Computed values

TiAu2 [I4/mmm]
functional: DFT-r2SCAN
plasma frequency: 2.14 eV
rms Fermi velocity: 2.67 ×10⁵ m/s
resistivity times mean free path: 30.3 ×10⁻¹⁶ Ω m²
lowest plasma frequency: 1.25 eV
highest plasma frequency: 2.46 eV
resistivity times mean free path along best axis: 22.6 ×10⁻¹⁶ Ω m²

TaNi4Cu [F-43m]
functional: DFT-r2SCAN
plasma frequency: 3.12 eV
rms Fermi velocity: 2.66 ×10⁵ m/s
resistivity times mean free path: 14.3 ×10⁻¹⁶ Ω m²

Sr2Pt2In3Sn [Cm]
functional: DFT-r2SCAN
plasma frequency: 4.07 eV
rms Fermi velocity: 6.46 ×10⁵ m/s
resistivity times mean free path: 20.4 ×10⁻¹⁶ Ω m²
lowest plasma frequency: 3.62 eV
highest plasma frequency: 4.64 eV
resistivity times mean free path along best axis: 15.9 ×10⁻¹⁶ Ω m²

RhInSb [F-43m]
functional: DFT-r2SCAN
plasma frequency: 5.88 eV
rms Fermi velocity: 8.26 ×10⁵ m/s
resistivity times mean free path: 12.3 ×10⁻¹⁶ Ω m²

Ca2Rh3PtGe4 [P-4m2]
functional: DFT-r2SCAN
plasma frequency: 4.04 eV
rms Fermi velocity: 4.32 ×10⁵ m/s
resistivity times mean free path: 14.3 ×10⁻¹⁶ Ω m²
lowest plasma frequency: 2.94 eV
highest plasma frequency: 4.49 eV
resistivity times mean free path along best axis: 11.9 ×10⁻¹⁶ Ω m²

Rh6Zn5Sn [Cmmm]
functional: DFT-r2SCAN
plasma frequency: 5.79 eV
rms Fermi velocity: 7.14 ×10⁵ m/s
resistivity times mean free path: 11.0 ×10⁻¹⁶ Ω m²
lowest plasma frequency: 5.61 eV
highest plasma frequency: 6.09 eV
resistivity times mean free path along best axis: 10.1 ×10⁻¹⁶ Ω m²

Pd2Ge [Pnma]
functional: DFT-r2SCAN
plasma frequency: 4.31 eV
rms Fermi velocity: 7.44 ×10⁵ m/s
resistivity times mean free path: 20.6 ×10⁻¹⁶ Ω m²
lowest plasma frequency: 3.60 eV
highest plasma frequency: 4.69 eV
resistivity times mean free path along best axis: 16.9 ×10⁻¹⁶ Ω m²

YHg [Pm-3m]
functional: DFT-r2SCAN
plasma frequency: 4.80 eV
rms Fermi velocity: 5.77 ×10⁵ m/s
resistivity times mean free path: 12.9 ×10⁻¹⁶ Ω m²

Rh2MnSi [P4/mmm]
functional: DFT-r2SCAN
plasma frequency: 3.33 eV
rms Fermi velocity: 5.48 ×10⁵ m/s
resistivity times mean free path: 25.9 ×10⁻¹⁶ Ω m²
lowest plasma frequency: 3.24 eV
highest plasma frequency: 3.49 eV
resistivity times mean free path along best axis: 20.7 ×10⁻¹⁶ Ω m²

Mg6RhSn2 [P-62m]
functional: DFT-r2SCAN
plasma frequency: 4.34 eV
rms Fermi velocity: 6.69 ×10⁵ m/s
resistivity times mean free path: 19.0 ×10⁻¹⁶ Ω m²
lowest plasma frequency: 3.76 eV
highest plasma frequency: 5.32 eV
resistivity times mean free path along best axis: 14.2 ×10⁻¹⁶ Ω m²

Sc2VInN [P4/mmm]
functional: DFT-r2SCAN
plasma frequency: 2.34 eV
rms Fermi velocity: 3.10 ×10⁵ m/s
resistivity times mean free path: 28.7 ×10⁻¹⁶ Ω m²
lowest plasma frequency: 2.32 eV
highest plasma frequency: 2.39 eV
resistivity times mean free path along best axis: 25.7 ×10⁻¹⁶ Ω m²

Cu4Te3S [Pmn21]
functional: DFT-r2SCAN
plasma frequency: 3.53 eV
rms Fermi velocity: 3.84 ×10⁵ m/s
resistivity times mean free path: 16.7 ×10⁻¹⁶ Ω m²
lowest plasma frequency: 3.38 eV
highest plasma frequency: 3.77 eV
resistivity times mean free path along best axis: 14.2 ×10⁻¹⁶ Ω m²

BaPt2In [R-3m]
functional: DFT-r2SCAN
plasma frequency: 4.75 eV
rms Fermi velocity: 7.75 ×10⁵ m/s
resistivity times mean free path: 17.9 ×10⁻¹⁶ Ω m²
lowest plasma frequency: 2.06 eV
highest plasma frequency: 5.63 eV
resistivity times mean free path along best axis: 13.1 ×10⁻¹⁶ Ω m²

TiTa3Mo2 [P4/mmm]
functional: DFT-r2SCAN
plasma frequency: 5.67 eV
rms Fermi velocity: 4.48 ×10⁵ m/s
resistivity times mean free path: 7.32 ×10⁻¹⁶ Ω m²
lowest plasma frequency: 3.85 eV
highest plasma frequency: 6.39 eV
resistivity times mean free path along best axis: 5.72 ×10⁻¹⁶ Ω m²

Y2IrPtGa4 [Amm2]
functional: DFT-r2SCAN
plasma frequency: 4.32 eV
rms Fermi velocity: 5.28 ×10⁵ m/s
resistivity times mean free path: 14.9 ×10⁻¹⁶ Ω m²
lowest plasma frequency: 3.61 eV
highest plasma frequency: 5.13 eV
resistivity times mean free path along best axis: 10.8 ×10⁻¹⁶ Ω m²

TiNb12In3 [Pmmm]
functional: DFT-r2SCAN
plasma frequency: 2.81 eV
rms Fermi velocity: 2.14 ×10⁵ m/s
resistivity times mean free path: 15.0 ×10⁻¹⁶ Ω m²
lowest plasma frequency: 2.73 eV
highest plasma frequency: 2.87 eV
resistivity times mean free path along best axis: 14.6 ×10⁻¹⁶ Ω m²

Ca2ZnP [Amm2]
functional: DFT-r2SCAN
plasma frequency: 2.64 eV
rms Fermi velocity: 5.23 ×10⁵ m/s
resistivity times mean free path: 38.4 ×10⁻¹⁶ Ω m²
lowest plasma frequency: 0.81 eV
highest plasma frequency: 4.41 eV
resistivity times mean free path along best axis: 14.2 ×10⁻¹⁶ Ω m²

ZrFe5Si3 [P4/mmm]
functional: DFT-r2SCAN
plasma frequency: 2.95 eV
rms Fermi velocity: 3.28 ×10⁵ m/s
resistivity times mean free path: 19.9 ×10⁻¹⁶ Ω m²
lowest plasma frequency: 2.30 eV
highest plasma frequency: 3.22 eV
resistivity times mean free path along best axis: 16.8 ×10⁻¹⁶ Ω m²

TiPd6Au5 [Cmmm]
functional: DFT-r2SCAN
plasma frequency: 4.28 eV
rms Fermi velocity: 5.24 ×10⁵ m/s
resistivity times mean free path: 15.5 ×10⁻¹⁶ Ω m²
lowest plasma frequency: 4.10 eV
highest plasma frequency: 4.50 eV
resistivity times mean free path along best axis: 14.4 ×10⁻¹⁶ Ω m²

Y4AuC2S [P-6m2]
functional: DFT-r2SCAN
plasma frequency: 2.18 eV
rms Fermi velocity: 3.14 ×10⁵ m/s
resistivity times mean free path: 33.8 ×10⁻¹⁶ Ω m²
lowest plasma frequency: 1.26 eV
highest plasma frequency: 2.52 eV
resistivity times mean free path along best axis: 25.8 ×10⁻¹⁶ Ω m²

Ca3La2Sb3O14 [C2/m]
functional: DFT-r2SCAN
plasma frequency: 0.94 eV
rms Fermi velocity: 1.24 ×10⁵ m/s
resistivity times mean free path: 76.3 ×10⁻¹⁶ Ω m²
lowest plasma frequency: 0.30 eV
highest plasma frequency: 1.50 eV
resistivity times mean free path along best axis: 32.1 ×10⁻¹⁶ Ω m²

Ta3Cr3C [Fd-3m]
functional: DFT-r2SCAN
plasma frequency: 1.09 eV
rms Fermi velocity: 2.37 ×10⁵ m/s
resistivity times mean free path: 107 ×10⁻¹⁶ Ω m²

Sr2RhPt3As4 [P-4m2]
functional: DFT-r2SCAN
plasma frequency: 4.02 eV
rms Fermi velocity: 4.56 ×10⁵ m/s
resistivity times mean free path: 15.6 ×10⁻¹⁶ Ω m²
lowest plasma frequency: 2.42 eV
highest plasma frequency: 4.61 eV
resistivity times mean free path along best axis: 11.5 ×10⁻¹⁶ Ω m²

ScZrC [P21/c]
functional: DFT-r2SCAN
plasma frequency: 2.77 eV
rms Fermi velocity: 2.67 ×10⁵ m/s
resistivity times mean free path: 18.8 ×10⁻¹⁶ Ω m²
lowest plasma frequency: 1.75 eV
highest plasma frequency: 3.17 eV
resistivity times mean free path along best axis: 14.2 ×10⁻¹⁶ Ω m²